First-principles data

rhombohedral LiF2H (#166), +4.5% biaxial strain in the (11-20) plane, other dimensions held | GW (G₀W₀@PBEsol) | computed Eg: 12.17 eV
hexagonal Bi2GeN (#194), on the lattice of Sc2GeN | vdW-DF2 | D(E) averaged from about 0.2 eV below to about 0.2 eV above EF: 0.414 states/eV per atom
tetragonal CdSn4Se5 (#87), -1.5% biaxial strain in the (001) plane | PBEsol | strain along the (001) plane normal: 0.485 %
monoclinic Hg3Zn2Se5 (#8) | HSE06 | computed Eg: 0.65 eV
trigonal Ca3Al3Ge2NbO14 (#150) | HSE06 | computed Eg (direct): 5.550 eV | reciprocal of the direction-averaged inverse hole effective mass: 2.327 m0
orthorhombic Hf2Co2Zn (#71) | PBEsol | D(E) averaged from about 0.2 eV below to about 0.2 eV above EF: 0.865 states/eV per atom
tetragonal Mg7MnO8 (#123), -0.5% uniaxial strain along [110] | PBEsol | average volume per atom: 9.5 Å^3/atom
rhombohedral SnGe3 (#160), at 1 GPa | optPBE-vdW | computed Eg: 0.00 eV
tetragonal magnesium germanium arsenide (#122), at 1 GPa | PBEsol | reciprocal of the direction-averaged inverse hole effective mass: 0.144 m0
triclinic InGaAl10N10As2 (#1), +2% uniaxial strain along [100] | MACE-MPA-0 (machine-learned potential) | average volume per atom: 12.9 Å^3/atom
tetragonal Ti5MoRu4 (#123) | HSE06 | lowest ω_opt(Γ) (< 0 if imaginary): 67.68 cm^-1
USb2 (P4/nmm) | PBEsol | reflectivity at 589 nm: 54.08 % | real refractive index (589 nm): 3.557 | optical constant k at λ = 589 nm: 3.196 | real refractive index (193 nm): 1.290 | optical constant k at λ = 193 nm: 2.759
tetragonal PdIn2Br4Cl2 (#139), -1.5% uniaxial strain along [001] | r2SCAN-L | strain-induced change in total energy: 0.543 meV per atom | applied uniaxial stress (σ > 0 for tension): -0.272 GPa
orthorhombic Tl2PdF3Br (#38) | SevenNet-l3i5 (machine-learned potential) | bulk modulus B0: 12 GPa
tetragonal Ta5W4Mo (#123) | rev-vdW-DF2 | E_form: -0.12 eV/atom
orthorhombic PbCd4Te5 (#44) | HSE06 | computed Eg: 1.81 eV
CaIn2SiO6 (Cc), -1.2% biaxial strain in the (001) plane | r2SCAN (remark: doubtful) | reciprocal of the direction-averaged inverse hole effective mass: 2.399 m0
Al2TeO6 (P-31m) | PBEsol | stiffness matrix element C13: 154.1 GPa | stiffness matrix element C33: 393.4 GPa | stiffness matrix element C44: 204.2 GPa | polycrystalline Poisson's ratio ν (Hill average): 0.218 | longitudinal sound velocity vl (polycrystalline): 9.079 km/s | vt (polycrystal): 5.449 km/s
orthorhombic VGeO4 (#59) | PET-OMat-S (machine-learned potential) | average volume per atom: 10.0 Å^3/atom
monoclinic YSc2InN4 (#10) | PBEsol | average volume per atom: 12.3 Å^3/atom
orthorhombic TaWIrNi5 (#38) | PET-OMat-S (machine-learned potential) | average volume per atom: 12.6 Å^3/atom
orthorhombic Fe14AlGe (#65) | r2SCAN | D(E) averaged from about 0.4 eV below to about 0.4 eV above EF: 0.619 states/eV per atom | DOS spin polarization near EF: -40.72 % | maximum local spin moment: 2.854 μB
MgRh4Ga3 (R-3m), at 8 GPa | PBEsol | D(E) averaged from about 0.2 eV below to about 0.2 eV above EF: 0.181 states/eV per atom
trigonal Ge4SiC (#156), -1% biaxial strain in the (0001) plane | r2SCAN | average volume per atom: 18.2 Å^3/atom